DFT results

When InMgTe$_2$ (space group R$\bar{3}$m) is calculated with r2SCAN+rVV10, the computed band gap E$_g$ is 0.0 eV.